compound  space group  system  method  remark  result
ReZrSi  #157  -  LDA  -  near-Fermi-level density of states (DOS, window half-width ≈ 0.4 eV) 0.276 states/eV per atom
Al2TaTi5C4  #156  -  PBEsol  -  near-Fermi-level density of states (DOS, window half-width ≈ 0.4 eV) 0.326 states/eV per atom
SnNbS2Se2  #156  substitutional Bi impurity at the S site (next to 3 Nb), sublattice concentration 1/8  PBE+D3(BJ)  -  near-Fermi-level density of states (DOS, window half-width ≈ 0.4 eV) 0.367 states/eV per atom
rock-salt TiN  Fm-3m  C substituting for N, 1 in 16  PBEsol  -  near-Fermi-level density of states (DOS, window half-width ≈ 0.4 eV) 0.388 states/eV per atom
Cu4PtY  #216  substitutional Ag impurity at the Cu site, sublattice concentration 1/16  TPSS  -  near-Fermi-level density of states (DOS, window half-width ≈ 0.4 eV) 0.480 states/eV per atom
SrCaAl2O6  P4/mmm  neutral O vacancy (site 1 of 2), 30-atom cell  AM05  doubtful  near-Fermi-level density of states (DOS, window half-width ≈ 0.4 eV) 0.480 states/eV per atom
Cu2Zn  I4/mmm  neutral O interstitial, 27-atom cell  PBE+D3  -  near-Fermi-level density of states (DOS, window half-width ≈ 0.4 eV) 0.262 states/eV per atom
Ni3Co6VTa2  #160  -  WC  -  near-Fermi-level density of states (DOS, window half-width ≈ 0.4 eV) 0.865 states/eV per atom; spin polarization near the Fermi level -11.38 %; largest local spin magnetic moment μ_spin 0.272 Bohr magnetons